With r²SCAN+U, we obtain for CuVO(SeO3)2 (space group P2_1/c) an enthalpy of formation of -1.31 eV/atom.

Calculations on Ca4Sb2O9 (space group P-3c1) with HSE yield an enthalpy of formation of -2.39 eV/atom.

With GGA-PBEsol, we obtain for the barium zinc oxide BaZn2O3 (space group Immm) an enthalpy of formation of -1.87 eV/atom.

Calculations on Li2Co(CO3)2 (space group P2_1/c) with r²SCAN+U yield an enthalpy of formation of -1.74 eV/atom.

With r²SCAN, we obtain for pyrochlore Dy2V2O7 an enthalpy of formation of -3.27 eV/atom.

As measured, TiO2 (Pbca) has a formation enthalpy of -941.8 kJ/mol (brookite, 298 K). Calculations on brookite TiO2 (space group Pbca) with r²SCAN yield an enthalpy of formation of -3.34 eV/atom.

Calculations on the manganese iron boride MnFeB2 (space group Amm2) with r²SCAN yield an enthalpy of formation of -0.39 eV/atom.

Calculations on BiRuO5 (space group P1) with r²SCAN+rVV10 yield an enthalpy of formation of -0.93 eV/atom.

With HSE, we obtain for BaCdPF (space group P4/nmm) an enthalpy of formation of -1.95 eV/atom.

Calculations on the palladium copper telluride Pd6CuTe (space group Fm-3m) with r²SCAN yield an enthalpy of formation of -0.12 eV/atom.

Calculations on the titanium tin oxide Ti3SnO8 (space group Cmmm) with PBE0 yield an enthalpy of formation of -2.80 eV/atom.

Calculations on Zn2ScSbO6 (space group R3) with r²SCANh yield an enthalpy of formation of -2.21 eV/atom.

Calculations on the titanium vanadium carbide Ti2VC3 (space group Immm) with r²SCAN yield an enthalpy of formation of -0.83 eV/atom.

With r²SCAN, we obtain for ordered Mg0.5Zn0.5SiP2 (space group I-4) an enthalpy of formation of -0.45 eV/atom.

With r²SCAN, we obtain for the lanthanum gallium silicide La2GaSi (space group P2_1/m) an enthalpy of formation of -0.78 eV/atom.

With r²SCAN+rVV10, we obtain for GeSb4Se4 (space group P-3m1) an enthalpy of formation of -0.18 eV/atom.